Task: estimate the r2SCAN-D4//ωB97X-D3(BJ) result for the fragmentation of an isolated AlCl2(OH2) molecule into AlCl2⁻ and H2O upon electron attachment (remark: not checked against measurements).
Answer: thermochemical threshold energy at 0 K -1.23 eV

Task: estimate the B2GP-PLYP-D3(BJ)//ωB97X-D3(BJ) result for the gas-phase dissociative ionization e⁻ + CH2NH2 → CH2=NH⁺ + H + 2 e⁻ (parent molecule: aminomethyl radical) (remark: not checked against measurements).
Answer: thermochemical threshold energy at 0 K 11.41 eV

Q: What does B2GP-PLYP-D3(BJ)//ωB97X-D3(BJ) give for the gas-phase dissociative ionization e⁻ + WFCl4 → WFCl3⁺ + Cl + 2 e⁻ (remark: not checked against measurements)?
A: The thermochemical threshold energy at 0 K is 11.23 eV.

Task: estimate the PBE0-D3(BJ)//ωB97X-D3(BJ) result for the gas-phase dissociative ionization e⁻ + EtOH → OEt + H⁺ + 2 e⁻ (parent molecule: ethanol) (remark: a structure keeps a stray imaginary mode).
Answer: thermochemical threshold energy at 0 K 17.80 eV

Q: What does B2GP-PLYP-D3(BJ)//ωB97X-D3(BJ) give for the gas-phase dissociative ionization e⁻ + SiH2(thf) → SiH2 + THF⁺ + 2 e⁻ (thf: tetrahydrofuran) (remark: not checked against measurements)?
A: The thermochemical threshold energy at 0 K is 10.29 eV.

Task: estimate the PBE0-D3(BJ)//ωB97X-D3(BJ) result for dissociative electron attachment to gas-phase C2HF5 yielding C2F5⁻ + H (parent molecule: pentafluoroethane) (remark: not checked against measurements).
Answer: thermochemical threshold energy at 0 K 2.55 eV

Q: What does PBE0-D3(BJ)//ωB97X-D3(BJ) give for the gas-phase DI channel e⁻ + HOCl → 2e⁻ + OH⁺ + Cl (remark: not checked against measurements)?
A: The thermochemical threshold energy at 0 K is 15.27 eV.

Q: What does PBE0-D3(BJ)//ωB97X-D3(BJ) give for the gas-phase dissociative ionization e⁻ + SiMeBr2 → SiMeBr + Br⁺ + 2 e⁻ (remark: not checked against measurements)?
A: The thermochemical threshold energy at 0 K is 14.61 eV.

Q: What does r2SCAN-D4//ωB97X-D3(BJ) give for the gas-phase dissociative ionization e⁻ + Ga(C5Me5)Me2 → Ga(C5Me5)Me + CH3⁺ + 2 e⁻ (remark: not checked against measurements)?
A: The thermochemical threshold energy at 0 K is 12.94 eV.

Q: What does B2GP-PLYP-D3(BJ)//ωB97X-D3(BJ) give for the gas-phase dissociative electron attachment e⁻ + n-Si4H10 → SiH3SiH2SiH2SiH2 + H⁻ (parent molecule: tetrasilane) (remark: not checked against measurements)?
A: The thermochemical threshold energy at 0 K is 3.15 eV.

Task: estimate the r2SCAN-D4//ωB97X-D3(BJ) result for the gas-phase dissociative ionization e⁻ + TeMe(CF3) → TeMe + CF3⁺ + 2 e⁻ (remark: not checked against measurements).
Answer: thermochemical threshold energy at 0 K 11.21 eV

Task: estimate the r2SCAN-D4//ωB97X-D3(BJ) result for the gas-phase dissociative electron attachment e⁻ + InBr3(OMe2) → InBr3⁻ + Me2O (remark: not checked against measurements).
Answer: thermochemical threshold energy at 0 K -1.60 eV

Q: What does PBE0-D3(BJ)//ωB97X-D3(BJ) give for the gas-phase dissociative ionization e⁻ + SbMe2(NHMe) → SbMe(NHMe)⁺ + CH3 + 2 e⁻ (remark: not checked against measurements)?
A: The thermochemical threshold energy at 0 K is 8.94 eV.

Q: What does B2GP-PLYP-D3(BJ)//ωB97X-D3(BJ) give for the electron-induced dipolar dissociation of gaseous MoF5(NCO) into F⁻ and MoF4(NCO)⁺ (remark: not checked against measurements)?
A: The thermochemical threshold energy at 0 K is 9.51 eV.

Task: estimate the r2SCAN-D4//ωB97X-D3(BJ) result for the gas-phase DI channel e⁻ + SiF2(OH)2 → 2e⁻ + SiF(OH)2⁺ + F (remark: not checked against measurements).
Answer: thermochemical threshold energy at 0 K 14.42 eV

Q: What does ωB97M-V//ωB97X-D3(BJ) give for dissociative electron attachment to gas-phase WOCl4(C2H4) yielding WCl4(C2H4)⁻ + O (remark: not checked against measurements)?
A: The thermochemical threshold energy at 0 K is 2.32 eV.

Task: estimate the r2SCAN-D4//ωB97X-D3(BJ) result for the gas-phase ion-pair formation e⁻ + Si(nPr)(OMe)3 → Si(OMe)3⁻ + nPr⁺ (rearranged) + e⁻ (remark: not checked against measurements).
Answer: thermochemical threshold energy at 0 K 9.65 eV

Q: What does PBE0-D3(BJ)//ωB97X-D3(BJ) give for the gas-phase dissociative ionization e⁻ + InBr3(thf) → InBr3⁺ + THF + 2 e⁻ (thf: tetrahydrofuran) (remark: not checked against measurements)?
A: The thermochemical threshold energy at 0 K is 11.05 eV.

Q: What does ωB97M-V//ωB97X-D3(BJ) give for the gas-phase dissociative electron attachment e⁻ + SnCl(OEt) → Sn(OEt) + Cl⁻ (remark: not checked against measurements)?
A: The thermochemical threshold energy at 0 K is 0.60 eV.

Task: estimate the ωB97M-V//ωB97X-D3(BJ) result for the gas-phase dissociative ionization e⁻ + AlMe(vinyl) → Al(vinyl) + CH3⁺ + 2 e⁻ (remark: not checked against measurements).
Answer: thermochemical threshold energy at 0 K 11.48 eV

Q: What does PBE0-D3(BJ)//ωB97X-D3(BJ) give for the EI fragmentation In(SiH3)2 + e⁻ → [SiH3]⁺ + In(SiH3) + 2e⁻ (gas phase) (remark: not checked against measurements)?
A: The thermochemical threshold energy at 0 K is 9.52 eV.

Task: estimate the ωB97M-V//ωB97X-D3(BJ) result for the gas-phase dissociative ionization e⁻ + InMe2(O2CH) → InMe2 + O2CH⁺ (rearranged) + 2 e⁻ (remark: not checked against measurements).
Answer: thermochemical threshold energy at 0 K 12.18 eV

Task: estimate the CCSD(T)//ωB97X-D3(BJ) result for dissociative ionization of gaseous CF3CH2CF3 into CF3CH2CF2 + F⁺ + 2 e⁻ by electron impact (parent molecule: 1,1,1,3,3,3-hexafluoropropane).
Answer: thermochemical threshold energy at 0 K 22.70 eV

Task: estimate the ωB97M-V//ωB97X-D3(BJ) result for the gas-phase dissociative electron attachment e⁻ + SeCl(SH) → Se(SH)⁻ + Cl (remark: not checked against measurements).
Answer: thermochemical threshold energy at 0 K 0.46 eV

Q: What does PBE0-D3(BJ)//ωB97X-D3(BJ) give for electron-impact dissociative attachment of TaI5 gas forming TaI4 and I⁻ (remark: not checked against measurements)?
A: The thermochemical threshold energy at 0 K is -0.95 eV.

Q: What does B2GP-PLYP-D3(BJ)//ωB97X-D3(BJ) give for the CuBr-loss channel giving CuBr⁻ in gas-phase DEA to (CuBr)2 (remark: not checked against measurements)?
A: The thermochemical threshold energy at 0 K is 1.01 eV.

Task: estimate the B2GP-PLYP-D3(BJ)//ωB97X-D3(BJ) result for the gas-phase dissociative ionization e⁻ + Si(SH)3 → Si(SH)2⁺ + SH + 2 e⁻ (remark: not checked against measurements).
Answer: thermochemical threshold energy at 0 K 10.54 eV

Task: estimate the r2SCAN-D4//ωB97X-D3(BJ) result for dissociative attachment of an electron to an isolated AlBr3(thf) molecule to give AlBr2(thf) and an atomic bromine anion (thf: tetrahydrofuran) (remark: not checked against measurements).
Answer: thermochemical threshold energy at 0 K 1.18 eV

Task: estimate the PBE0-D3(BJ)//ωB97X-D3(BJ) result for neutral loss of OAc on electron ionization of gaseous SiCl3(OAc) (products: SiCl3⁺ + OAc + 2 e⁻) (remark: not checked against measurements).
Answer: thermochemical threshold energy at 0 K 12.60 eV

Task: estimate the r2SCAN-D4//ωB97X-D3(BJ) result for neutral loss of AsH3 on electron ionization of gaseous NbCl5(AsH3) (products: NbCl5⁺ + AsH3 + 2 e⁻) (remark: not checked against measurements).
Answer: thermochemical threshold energy at 0 K 10.37 eV

Task: estimate the CCSD(T)//ωB97X-D3(BJ) result for NCO⁻ formation from gaseous Se(NCO)2 by electron-induced ion-pair dissociation, leaving Se(NCO)⁺ (remark: not checked against measurements).
Answer: thermochemical threshold energy at 0 K 8.01 eV

Task: estimate the ωB97M-V//ωB97X-D3(BJ) result for the gas-phase dissociative ionization e⁻ + Ru(C6H6)(cod) → Ru(cod)⁺ + C6H6 + 2 e⁻ (cod: 1,5-cyclooctadiene) (remark: not checked against measurements).
Answer: thermochemical threshold energy at 0 K 8.58 eV